Crystal; System; Functional; Calculated energy band gap [eV]
WMoS4; sheet; r2SCAN; 1.8